DFT results

Cu9Ge (P-1) was studied in DFT (r2SCAN), where its states at Fermi level equals 0.27 per eV per atom. Within DFT (r2SCAN), La3Ca2Ge5 (Cmcm) is found to have a states at Fermi level of 0.47 per eV per atom. Within r2SCAN+rVV10, Nb3S4 (P63mc) is found to have a states at Fermi level of 0.328 per eV per atom. Within r2SCAN+U, TiSrO2 (P4/nmm) is found to have a states at Fermi level of 0.17 per eV per atom.